Simulation summary

hydroxylated m-ZrO2(-111) with 4.5 bridging OH/nm², reaction O-H* + Hf(NO3)4 → O-Hf(NO3)3* + HNO3, 1.33 nm² cell by HSE06-D3(BJ)//r²SCAN+rVV10 (remark: not checked against measurements) -> reaction energy from the separated reactants to the adsorbed products -2.11 eV, reaction energy between isolated reactants and isolated products -1.23 eV, reaction energy from the separated reactants to the separated products, with the surface annealed -1.73 eV, reaction energy for desorption of the gaseous product 0.89 eV
CH2-bridged OSG (SiCOH) with CH2 at 25% of the bridging sites (modeled as Si32C16O48H32), reaction Si-C + HF → Si-F + H-C of one molecule with one Si-C bond, mean over 3 typical bonds by r²SCAN on r²SCAN+rVV10 geometries (remark: the same calculation in r2SCAN+rVV10 missed its lab check on reaction energies; the glass is a bond-switching model) -> product-state energy with the free molecule plus empty glass as the zero of energy (negative = more stable) -0.61 eV
the reaction CH2NH* → CH2N* + H* on Al/Co-terminated CoAl(110) by r²SCAN+rVV10//rev-vdW-DF2 (remark: not checked against measurements; the slab's lower magnetic state isn't used) -> reaction energy for separately adsorbed reactants and products -0.55 eV
dissociation of adsorbed HF into adsorbed F and H on W(110) by optB88-vdW//rev-vdW-DF2 (remark: not checked against measurements) -> reaction energy for separately adsorbed reactants and products -1.64 eV
the reaction Ru(cod)(CO)3* + O* → Ru(cyclo[CCH2CH2CHCHCH2CH2CH])(CO)3* + OH* on Ru(0001), cod: 1,5-cyclooctadiene by optB88-vdW//rev-vdW-DF2 (remark: this method puts whole depositions too far uphill; a ligand is bound by another atom than usual) -> reaction energy for separately adsorbed reactants and products 0.54 eV
elementary step SiI3OCH(CH2N(CH3)2)(CH3)* → SiI3* + dmap* over Si-terminated NiSi2(111), dmap: 1-dimethylamino-2-propoxide by optB88-vdW//rev-vdW-DF2 (remark: not checked against measurements) -> reaction energy for separately adsorbed reactants and products -1.01 eV
H2O* + O* → 2 OH* on the Co(0001) surface by rev-vdW-DF2 (remark: not checked against measurements) -> reaction energy for separately adsorbed reactants and products -0.37 eV
Mo(110) (clean surface), reaction Mo(MeCp)(CO)2(NO) → O* + C8H7MoNO2* (Mo(MeCp)(CO)2(NO) = dicarbonyl(methylcyclopentadienyl)(nitrosyl)molybdenum) at a full inhibitor layer of acetic acid (bound by AcOH → C2H3O* + O* + ½ H2; 3.9 per nm²), 1.54 nm² cell by r²SCAN+rVV10 (remark: not checked against measurements) -> reaction energy from the separated reactants to the adsorbed products -4.34 eV
the reaction SiH3SiH* → SiH3* + SiH* on Ru/Si-terminated CsCl-type RuSi(110) by RPBE//rev-vdW-DF2 (remark: not checked against measurements; a bond is so stretched that an adsorbate may be little more than its pieces) -> reaction energy for separately adsorbed reactants and products 0.08 eV
reaction AlH(EtCp)* → Al(EtCp)* + H* on Al-terminated RuAl(100) by rev-vdW-DF2 (remark: this method puts whole depositions too far uphill) -> reaction energy for separately adsorbed reactants and products 0.62 eV
CHNH* dissociation to HCN* + H* on the RhAl(110) surface exposing both Al and Rh by optB88-vdW//rev-vdW-DF2 (remark: not checked against measurements) -> reaction energy for separately adsorbed reactants and products 0.18 eV
Al–ligand bond cleavage in Al(CH3CH(CH2)CH3)F2* yielding AlF2* + CH3CH(CH2)CH3* on the Al-terminated γ-TiAl (110) facet by r²SCAN+rVV10//rev-vdW-DF2 (remark: this method puts whole depositions too far uphill; the slab's lower magnetic state isn't used) -> reaction energy for separately adsorbed reactants and products 0.68 eV
Si0.5Ge0.5(100)-(2×1), with one H on each dimer atom, etch step (*Si)GeH3 + *Si-H → *Si + *Si + GeH4(g) (GeH4 leaving, with a neighbour's H; once the site has reacted with 2 H2), at the Ge that starts bonded to H at 1.53, H at 1.53, H at 1.54 and Si at 2.39 Å, whose 2.39 Å bond breaks, 1.22 nm² cell by HSE06-D3(BJ)//r²SCAN+rVV10 (remark: not checked against measurements; may include the relief of strain in an etched pit; one random arrangement of the alloy) -> reaction energy (to the adsorbed products, before desorption) 1.73 eV
decomposition of adsorbed cyclo[CH(O)CHCH2CH2CHCH] to adsorbed 1,3-cyclohexadiene and adsorbed O on Rh(211), chd: 1,3-cyclohexadiene by rev-vdW-DF2 (remark: not checked against measurements) -> reaction energy for separately adsorbed reactants and products -1.40 eV
clean TiN(100), reaction [C4H9S]* + HfCl4 → Cl* + [C4H9S]HfCl3 at a full inhibitor layer of butanethiol (bound by BuSH → C4H9S* + ½ H2; 5.6 per nm²), less one molecule per cell,, 1.78 nm² cell by r²SCAN+rVV10 (remark: not checked against measurements; in the adsorbed product the ligand only bridges to the surface; other bonds change too; the reference layer relaxed to a lower form) -> reaction energy from the separated reactants to the adsorbed products 0.04 eV
Si(001)-(2×1):Cl surface, apart from the reacting sites, reaction SiCl2(g) → SiCl2* (addition to dangling bonds; the Si atom bridges the two sites) at the two atoms of one dimer (bare Si and bare Si), 2.36 nm² cell by rev-vdW-DF2//r²SCAN+rVV10 (remark: not checked against measurements) -> product energy referenced to the separated reactants -2.15 eV
amorphous Al2O3 surface bearing 7.2 OH groups per nm², reaction O-[C2H6ClSi]* + MoCl5 → O-MoCl4* + [C2H6ClSi]Cl at a full inhibitor layer of dichlorodimethylsilane (bound by SiMe2Cl2 + H* → SiC2H6Cl* + HCl; 3.6 per nm²), less one molecule per cell,, 1.11 nm² cell by r²SCAN+rVV10 (remark: not checked against measurements; one patch of a glass that a learned potential made; the slab has a lower form) -> reaction energy from the separated reactants to the adsorbed products -0.89 eV
methylated a-SiO2 representing SiOCH, with surface densities of 2.8 nm⁻² for Si-CH3 and 1.4 nm⁻² for OH, reaction O-H* + BuCCH → O-(BuCCH·H)* (BuCCH = 1-hexyne), 1.45 nm² cell by ωB97M-V//r²SCAN+rVV10 (remark: not checked against measurements; one patch of a glass that a learned potential made; the slab may have a lower form) -> reaction energy from the separated reactants to the adsorbed products -1.77 eV
reaction CH2CHCHC* → CHCHCHC* + H* on Si-terminated ZrSi2(021) (axes c < a < b) by RPBE//rev-vdW-DF2 (remark: not checked against measurements) -> reaction energy for separately adsorbed reactants and products 0.20 eV
CH2CHC* → CHCHC* + H* on the Si-terminated Mo3Si(110) surface by optB88-vdW//rev-vdW-DF2 (remark: not checked against measurements) -> reaction energy for separately adsorbed reactants and products 0.18 eV
the reaction Sc(C2H5)Br2* → ScBr2* + C2H5* on Al/Sc-terminated Al3Sc(111) by r²SCAN+rVV10//rev-vdW-DF2 (remark: this method puts whole depositions too far uphill) -> reaction energy for separately adsorbed reactants and products 0.07 eV
Al(CH3)2BrCl* → Al(CH3)2Br* + Cl* on the Al-terminated Al3Ti(110) surface by r²SCAN+rVV10//rev-vdW-DF2 (remark: this method puts whole depositions too far uphill; an adsorbate has partly split) -> reaction energy for separately adsorbed reactants and products 0.04 eV
a-MoO3 with 4.1 OH/nm² (Mo native oxide model), reaction O-H* + MoO2Cl2 → O-MoO2Cl* + HCl at a full inhibitor layer of aniline (bound by aniline + OH* → C6H6N* + H2O; 2.7 per nm²), less one molecule per cell,, 1.46 nm² cell by rev-vdW-DF2//r²SCAN+rVV10 (remark: not checked against measurements; one patch of a glass that a learned potential made) -> reaction energy between isolated reactants and isolated products -0.15 eV
the reaction Al(CH2CHCH2)(CH3)2* → Al(CH2CHCH2)(CH3)* + CH3* on Al/Ir-terminated IrAl(110) by r²SCAN+rVV10//rev-vdW-DF2 (remark: this method puts whole depositions too far uphill) -> reaction energy for separately adsorbed reactants and products -0.16 eV
silicon oxycarbide (amorphous, 9 at% C, 0 at% H, model formula Si42C10O64), reaction Si-C + H2O → Si-OH + H-C of one molecule with one Si-C bond, at one 1.87 Å bond picked as typical, with the attacked Si bonded to 2 O and 2 C, and the leaving C to 4 Si at angles of 101°, 105° and 127° to the bond by rev-vdW-DF2 on r²SCAN+rVV10 geometries (remark: the same calculation in r2SCAN+rVV10 missed its lab check on reaction energies; the glass is a bond-switching model) -> product-state energy with the free molecule plus empty glass as the zero of energy (negative = more stable) 1.35 eV
conversion of adsorbed CH3C(O)O and adsorbed oxygen into adsorbed CH2C(O)O and adsorbed OH on Ir(111) by rev-vdW-DF2 (remark: not checked against measurements) -> reaction energy for separately adsorbed reactants and products 0.66 eV
bare cubic TaN(100), distorted, reaction BuPO3H2 → O2P(OH)Bu* + H* (by O-H scission, on the surface's metal atoms; BuPO3H2 = butylphosphonic acid), 1.54 nm² cell by optB88-vdW//r²SCAN+rVV10 (remark: not checked against measurements; a structure isn't fully relaxed; its electronic state is in doubt; the ideal slab's distortion is peculiar to this cell) -> reaction energy from the separated reactants to the adsorbed products -4.37 eV
CHOH* decomposition to HCO* + H* over Mo/N-terminated β-Mo2N(001) by r²SCAN+rVV10//rev-vdW-DF2 (remark: not checked against measurements; the program warned about an electronic state) -> reaction energy for separately adsorbed reactants and products -1.07 eV
SiClCH3(ads) → SiCH3(ads) + Cl(ads) on Ni-terminated δ-Ni2Si(100) (axes b < a < c) by optB88-vdW//rev-vdW-DF2 (remark: not checked against measurements) -> reaction energy for separately adsorbed reactants and products -0.13 eV
reaction Mo(N(CH3)2)* → Mo(CH3NCH2)* + H* on Si-terminated tetragonal MoSi2(112) by rev-vdW-DF2 (remark: this method puts whole depositions too far uphill) -> reaction energy for separately adsorbed reactants and products -0.20 eV
reaction Al(acac)(CH3)* → Al(acac)* + CH3* on Al/Ni-terminated NiAl(110), acac: acetylacetonate by r²SCAN+rVV10//rev-vdW-DF2 (remark: this method puts whole depositions too far uphill) -> reaction energy for separately adsorbed reactants and products 0.43 eV
SiHOC(CH3)(CHC(CH3)(O))* → acac* + SiH* on Cu(111), acac: acetylacetonate by r²SCAN+rVV10//rev-vdW-DF2 (remark: not checked against measurements) -> reaction energy for separately adsorbed reactants and products 0.39 eV